Calculated properties

Task: estimate the r²SCAN+rVV10 result for Si0.6K0.21Ca0.19O1.49 glass (remark: a learned potential made the glass; the cells have voids).
Answer: Cahill-Pohl minimum thermal conductivity at 300 K 0.89 W m-1 K-1, high-T Cahill-Watson-Pohl minimum thermal conductivity 0.99 W m-1 K-1, longitudinal acoustic velocity 5.17 km/s and shear wave velocity 2.96 km/s

Q: What does r²SCAN+rVV10 give for Si0.9Ba0.1O1.9 glass (remark: a learned potential made the glass)?
A: The Cahill-Pohl minimum thermal conductivity at 300 K is 0.92 W m-1 K-1, the high-T Cahill-Watson-Pohl minimum thermal conductivity is 1.0 W m-1 K-1, the longitudinal acoustic velocity is 5.08 km/s and the shear wave velocity is 3.01 km/s.

Q: What does r²SCAN+rVV10 give for Ge0.41Si0.25Se0.29S0.05 glass (remark: a learned potential made the glass; its conductivities tend to be high)?
A: The Cahill-Pohl minimum thermal conductivity at 300 K is 0.52 W m-1 K-1, the high-T Cahill-Watson-Pohl minimum thermal conductivity is 0.55 W m-1 K-1, the longitudinal acoustic velocity is 3.88 km/s and the shear wave velocity is 2.22 km/s.

Q: What does r²SCAN+rVV10 give for silicon-hydrogen glass (88 at.% Si and 12 at.% H, ρ = 2.258 g/cm³) (remark: a learned potential made the glass)?
A: The Cahill-Pohl minimum thermal conductivity at 300 K is 1.1 W m-1 K-1, the high-T Cahill-Watson-Pohl minimum thermal conductivity is 1.3 W m-1 K-1, the longitudinal acoustic velocity is 7.53 km/s and the shear wave velocity is 4.28 km/s.

Q: What does r²SCAN+rVV10 give for zirconium aluminum hafnium oxynitride glass (Al/(Zr+Al+Hf) = 0.3, Hf/(Zr+Al+Hf) = 0.28, N/(N+O) = 0.1) (remark: a learned potential made the glass)?
A: The Cahill-Pohl minimum thermal conductivity at 300 K is 1.1 W m-1 K-1, the high-T Cahill-Watson-Pohl minimum thermal conductivity is 1.3 W m-1 K-1, the longitudinal acoustic velocity is 5.77 km/s and the shear wave velocity is 3.08 km/s.

Task: estimate the r²SCAN+rVV10 result for non-crystalline 86GeO2–14TiO2 (mol%) (remark: a learned potential made the glass).
Answer: Cahill-Pohl minimum thermal conductivity at 300 K 0.70 W m-1 K-1, high-T Cahill-Watson-Pohl minimum thermal conductivity 0.74 W m-1 K-1, longitudinal acoustic velocity 3.83 km/s and shear wave velocity 2.26 km/s

Task: estimate the r²SCAN+rVV10 result for Zn0.5Ga0.27Si0.17Ge0.06O1.36 glass (remark: a learned potential made the glass).
Answer: Cahill-Pohl minimum thermal conductivity at 300 K 0.99 W m-1 K-1, high-T Cahill-Watson-Pohl minimum thermal conductivity 1.1 W m-1 K-1, longitudinal acoustic velocity 5.28 km/s and shear wave velocity 2.69 km/s

Task: estimate the r²SCAN+rVV10 result for aluminum silicon oxynitride glass (Si/(Al+Si) = 0.05, N/(N+O) = 0.23) (remark: a learned potential made the glass).
Answer: Cahill-Pohl minimum thermal conductivity at 300 K 1.5 W m-1 K-1, high-T Cahill-Watson-Pohl minimum thermal conductivity 2.0 W m-1 K-1, longitudinal acoustic velocity 8.34 km/s and shear wave velocity 4.70 km/s

Task: estimate the r²SCAN+rVV10 result for Al0.64Sr0.27Si0.09O1.41 glass (remark: a learned potential made the glass).
Answer: Cahill-Pohl minimum thermal conductivity at 300 K 1.0 W m-1 K-1, high-T Cahill-Watson-Pohl minimum thermal conductivity 1.2 W m-1 K-1, longitudinal acoustic velocity 5.88 km/s and shear wave velocity 3.23 km/s

Q: What does r²SCAN+rVV10 give for Al0.8Mg0.14Sr0.06O1.4 glass (remark: a learned potential made the glass)?
A: The Cahill-Pohl minimum thermal conductivity at 300 K is 1.3 W m-1 K-1, the high-T Cahill-Watson-Pohl minimum thermal conductivity is 1.7 W m-1 K-1, the longitudinal acoustic velocity is 7.34 km/s and the shear wave velocity is 4.08 km/s.

Q: What does r²SCAN+rVV10 give for boron-carbon-nitrogen-hydrogen glass (45 at.% B, 5 at.% C, 40 at.% N and 10 at.% H, ρ = 2.497 g/cm³) (remark: a learned potential made the glass)?
A: The Cahill-Pohl minimum thermal conductivity at 300 K is 1.9 W m-1 K-1, the high-T Cahill-Watson-Pohl minimum thermal conductivity is 3.6 W m-1 K-1, the longitudinal acoustic velocity is 11.5 km/s and the shear wave velocity is 6.66 km/s.

Q: What does r²SCAN+rVV10 give for amorphous Ge26Se74 (remark: a learned potential made the glass; its conductivities tend to be high)?
A: The Cahill-Pohl minimum thermal conductivity at 300 K is 0.24 W m-1 K-1, the high-T Cahill-Watson-Pohl minimum thermal conductivity is 0.24 W m-1 K-1, the longitudinal acoustic velocity is 2.09 km/s and the shear wave velocity is 1.11 km/s.

Task: estimate the r²SCAN+rVV10 result for amorphous Sn58Zn42 oxide (remark: a learned potential made the glass).
Answer: Cahill-Pohl minimum thermal conductivity at 300 K 0.98 W m-1 K-1, high-T Cahill-Watson-Pohl minimum thermal conductivity 1.1 W m-1 K-1, longitudinal acoustic velocity 5.36 km/s and shear wave velocity 2.66 km/s

Task: estimate the r²SCAN+rVV10 result for Si0.18As0.19Sb0.05Se0.58 glass (remark: a learned potential made the glass; its conductivities tend to be high).
Answer: Cahill-Pohl minimum thermal conductivity at 300 K 0.26 W m-1 K-1, high-T Cahill-Watson-Pohl minimum thermal conductivity 0.26 W m-1 K-1, longitudinal acoustic velocity 2.19 km/s and shear wave velocity 1.16 km/s

Task: estimate the r²SCAN+rVV10 result for Al0.79Nb0.21O1.71 glass (remark: a learned potential made the glass).
Answer: Cahill-Pohl minimum thermal conductivity at 300 K 1.3 W m-1 K-1, high-T Cahill-Watson-Pohl minimum thermal conductivity 1.6 W m-1 K-1, longitudinal acoustic velocity 7.05 km/s and shear wave velocity 3.85 km/s

Q: What does r²SCAN+rVV10 give for silicon aluminum oxynitride glass (Al/(Si+Al) = 0.05, N/(N+O) = 0.95) (remark: a learned potential made the glass)?
A: The Cahill-Pohl minimum thermal conductivity at 300 K is 1.6 W m-1 K-1, the high-T Cahill-Watson-Pohl minimum thermal conductivity is 2.4 W m-1 K-1, the longitudinal acoustic velocity is 10.0 km/s and the shear wave velocity is 5.82 km/s.

Q: What does r²SCAN+rVV10 give for amorphous Al74Si26 oxynitride with 11% N (remark: a learned potential made the glass)?
A: The Cahill-Pohl minimum thermal conductivity at 300 K is 1.4 W m-1 K-1, the high-T Cahill-Watson-Pohl minimum thermal conductivity is 1.8 W m-1 K-1, the longitudinal acoustic velocity is 7.89 km/s and the shear wave velocity is 4.38 km/s.

Q: What does r²SCAN+rVV10 give for Ti0.88Zr0.12O2 glass (remark: a learned potential made the glass)?
A: The Cahill-Pohl minimum thermal conductivity at 300 K is 1.2 W m-1 K-1, the high-T Cahill-Watson-Pohl minimum thermal conductivity is 1.5 W m-1 K-1, the longitudinal acoustic velocity is 6.65 km/s and the shear wave velocity is 3.53 km/s.

Task: estimate the r²SCAN+rVV10 result for Al0.62B0.2Si0.11Ca0.07O1.52 glass (remark: a learned potential made the glass).
Answer: Cahill-Pohl minimum thermal conductivity at 300 K 1.3 W m-1 K-1, high-T Cahill-Watson-Pohl minimum thermal conductivity 1.6 W m-1 K-1, longitudinal acoustic velocity 7.15 km/s and shear wave velocity 3.90 km/s

Q: What does r²SCAN+rVV10 give for non-crystalline 54.6Al2O3–31.9HfO2–13.4La2O3 (mol%) (remark: a learned potential made the glass)?
A: The Cahill-Pohl minimum thermal conductivity at 300 K is 1.1 W m-1 K-1, the high-T Cahill-Watson-Pohl minimum thermal conductivity is 1.3 W m-1 K-1, the longitudinal acoustic velocity is 5.74 km/s and the shear wave velocity is 3.14 km/s.

Q: What does r²SCAN+rVV10 give for amorphous Zr57Ta27Si10Nb6 oxide (remark: a learned potential made the glass)?
A: The Cahill-Pohl minimum thermal conductivity at 300 K is 0.91 W m-1 K-1, the high-T Cahill-Watson-Pohl minimum thermal conductivity is 1.0 W m-1 K-1, the longitudinal acoustic velocity is 4.95 km/s and the shear wave velocity is 2.58 km/s.

Q: What does r²SCAN+rVV10 give for Si0.29Se0.71 glass (remark: a learned potential made the glass; its conductivities tend to be high)?
A: The Cahill-Pohl minimum thermal conductivity at 300 K is 0.25 W m-1 K-1, the high-T Cahill-Watson-Pohl minimum thermal conductivity is 0.26 W m-1 K-1, the longitudinal acoustic velocity is 2.20 km/s and the shear wave velocity is 1.20 km/s.

Q: What does r²SCAN+rVV10 give for C-Si glass (46 at.% Si, balance C, ρ = 2.310 g/cm³) (remark: a learned potential made the glass)?
A: The Cahill-Pohl minimum thermal conductivity at 300 K is 1.4 W m-1 K-1, the high-T Cahill-Watson-Pohl minimum thermal conductivity is 2.1 W m-1 K-1, the longitudinal acoustic velocity is 9.36 km/s and the shear wave velocity is 6.03 km/s.

Task: estimate the r²SCAN+rVV10 result for Al0.84Zr0.16O1.58 glass (remark: a learned potential made the glass).
Answer: Cahill-Pohl minimum thermal conductivity at 300 K 1.4 W m-1 K-1, high-T Cahill-Watson-Pohl minimum thermal conductivity 1.8 W m-1 K-1, longitudinal acoustic velocity 7.62 km/s and shear wave velocity 4.11 km/s